DFT results

hydroxylated wurtzite ZnO(0001) (5.6 bridging OH/nm²), reaction [C6H6N]* + MoO2Cl2 → Cl* + [C6H6N]MoO2Cl at a full inhibitor layer of aniline (bound by aniline + OH* → C6H6N* + H2O; 4.9 per nm²), 1.44 nm² cell by rev-vdW-DF2//r2SCAN+rVV10 (remark: not checked against measurements; other bonds change too; the polar slab has an unscreened field) -> reaction energy between isolated reactants and isolated products -0.79 eV
bare tungsten(110), reaction [C6H6N]* + HfCpCl3 → Cl* + [C6H6N]Hf(C5H5)Cl2* (HfCpCl3 = trichloro(cyclopentadienyl)hafnium) at a full inhibitor layer of aniline (bound by aniline → C6H6N* + ½ H2; 2.7 per nm²), 1.48 nm² cell, gas at 10 Pa by transition-state theory on optB88-vdW//r2SCAN+rVV10 (remark: not checked against measurements; an unconfirmed saddle; with estimated vibrations) -> log k (base 10, k in s⁻¹) for the surface reaction from the adsorbed state at 250 °C 7.6
clean TiN(100), MoCl5 adsorbed on a full inhibitor layer of 1-octanethiol (bound by OctSH → C8H17S* + ½ H2; 5.6 per nm²), 1.78 nm² cell by rev-vdW-DF2//r2SCAN+rVV10 (remark: not checked against measurements) -> adsorption energy of the intact molecule, negative when bound -0.67 eV
Si0.5Ge0.5(100)-(2×1), with one Cl on each dimer atom, reaction Cl* + PH2(tBu) → H* + PH(tBu)Cl (PH2(tBu) = (tert-butyl)phosphine), 1.22 nm² cell, gas at 10 Pa by transition-state theory on r2SCAN+rVV10 (remark: this method missed its lab check on sticking probabilities; a lower path may exist; a lower, reacted state exists; one random arrangement of the alloy; with estimated vibrations) -> base-10 logarithm of the Arrhenius A factor for reaction from the adsorbed precursor state in s⁻¹ at 250 °C 13.4, log k (base 10, k in s⁻¹) for the surface reaction from the adsorbed state at 250 °C -7.4
a-HfO₂ with a surface OH coverage of 6.7 per nm², reaction [C6H6N]* + HfCpCl3 → Cl* + [C6H6N]Hf(C5H5)Cl2 (HfCpCl3 = trichloro(cyclopentadienyl)hafnium) at a full inhibitor layer of aniline (bound by aniline + OH* → C6H6N* + H2O; 4.2 per nm²), 1.19 nm² cell by r2SCAN+rVV10 (remark: not checked against measurements; one patch of a glass that a learned potential made) -> energy of the transition state with respect to the separated reactants 0.75 eV, activation barrier relative to the adsorbed state 1.35 eV, ΔEr for forming the adsorbed products from the non-interacting reactants -0.76 eV, reaction energy between isolated reactants and isolated products 0.08 eV
bare cubic TaN(100), distorted, reaction MoO2(acac)2 → C10H13MoO6* + H* (by C-H scission, on the surface's metal atoms; MoO2(acac)2 = bis(acetylacetonato)dioxomolybdenum), 1.54 nm² cell by optB88-vdW//r2SCAN+rVV10 (remark: not checked against measurements; a structure isn't fully relaxed; its electronic state is in doubt; other bonds change too; the ideal slab's distortion is peculiar to this cell) -> ΔEr for forming the adsorbed products from the non-interacting reactants -7.41 eV
amorphous Al2O3 with 7.2 OH per nm², reaction GaCl3 → GaCl2* + Cl* at a full inhibitor layer of aniline (bound by aniline + OH* → C6H6N* + H2O; 4.5 per nm²), 1.11 nm² cell, gas at 10 Pa by transition-state theory on optB88-vdW//r2SCAN+rVV10 (remark: not checked against measurements; one patch of a glass that a learned potential made; the slab has a lower form; with estimated vibrations) -> log k (base 10, k in s⁻¹) for the surface reaction from the adsorbed state at 250 °C 2.6
bare copper(111), reaction [C6H5N]H* + Ru(EtCp)(NC4H4) → [C6H5N]Ru(NC4H4)* + EtCpH (Ru(EtCp)(NC4H4) = (ethylcyclopentadienyl)(pyrrolyl)ruthenium) at a full inhibitor layer of aniline (bound by aniline → C6H6N* + ½ H2; 5.4 per nm²), less one molecule per cell,, 1.48 nm² cell, gas at 10 Pa by transition-state theory on optB88-vdW//r2SCAN+rVV10 (remark: not checked against measurements; a lower path may exist; from a constrained structure, not a true saddle; with estimated vibrations) -> log k (base 10, k in s⁻¹) for the surface reaction from the adsorbed state at 250 °C -45.7